Computed values

Q: What does r2SCAN with HSE06 band edges give for Al_i in alpha-trisilicon tetranitride?
A: The unpaired electron count at charge +3 is 0.00, the unpaired electron count at charge +2 is 1, the unpaired electron count at charge +1 is 0.00, the unpaired electron count at charge 0 is 1, the unpaired electron count at charge -1 is 0.00 and the unpaired electron count at charge -2 is 1.

Q: What does r2SCAN+rVV10 with HSE06 band edges give for a vanadium atom occupying a Cd lattice site in Cd4BeSe5 [I-4, No. 82]?
A: The unpaired electron count at charge +1 is 2 and the unpaired electron count at charge 0 is 3.

Q: What does r2SCAN with HSE06 band edges give for H vacancy in Ba(OH)Br [Pnma]?
A: The unpaired electron count at charge +1 is 2, the unpaired electron count at charge 0 is 1 and the unpaired electron count at charge -1 is 0.00.

Q: What does r2SCAN with HSE06 band edges give for Zn vacancy in Zn4BeS5 [I-4m2] (site 4e at 0 0 0.2) (remark: further charges may be stable)?
A: The unpaired electron count at charge +3 is 1, the unpaired electron count at charge +2 is 0.00, the unpaired electron count at charge -1 is 1 and the unpaired electron count at charge -2 is 0.00.

Q: What does r2SCAN with HSE06 band edges give for v_Zr in Ba2PtZrO6 [Fm-3m, No. 225] (remark: further charges may be stable)?
A: The unpaired electron count at charge -3 is 1 and the unpaired electron count at charge -4 is 0.00.

Q: What does r2SCAN+rVV10 with HSE06 band edges give for La_Ba in Li2Ba2SbAs [P-6m2, No. 187] (remark: further charges may be stable)?
A: The unpaired electron count at charge +1 is 0.00 and the unpaired electron count at charge 0 is 1.

Q: What does r2SCAN+rVV10 with HSE06 band edges give for Si_Ga in InGaS3 [Cmc2_1, No. 36] (remark: further charges may be stable)?
A: The unpaired electron count at charge +1 is 0.00 and the unpaired electron count at charge 0 is 1.

Q: What does r2SCAN with HSE06 band edges give for Al_Ti in In2Ti2O7 [C2/m, No. 12]?
A: The unpaired electron count at charge +2 is 1, the unpaired electron count at charge +1 is 0.00, the unpaired electron count at charge 0 is 1 and the unpaired electron count at charge -1 is 0.00.